DFT results

Ga diffusion along the (10-12)[1-210] symmetric tilt grain boundary in hcp Ru was studied in RPBE (remark: the same calculation in r2SCAN missed its lab check), where its relative stability of substitutional Ga (energy above the lowest-energy Ga state there) equals 0.00 eV, its excess energy of the Ga_Ru–V_Ru defect complex over the most favorable Ga state there equals 1.20 eV and its relative energy of the Ga interstitial or interstitialcy, referenced to the most stable Ga state there equals 3.52 eV. Ga diffusion along the Rh(111)/Al-terminated α-Al2O3(0001) coincidence interface (matched at 3:1 surface cells, rotated by 30°, Al2O3 strained by -2.2% and -2.2%) was studied in RPBE (remark: the same calculation in r2SCAN missed its lab check; an idealized interface; the cell's two interfaces act on each other across the thin layer), where its relative stability of substitutional Ga (energy above the lowest-energy Ga state there) equals 0.00 eV and its excess energy of the Ga_Rh–V_Rh defect complex over the most favorable Ga state there equals 0.32 eV.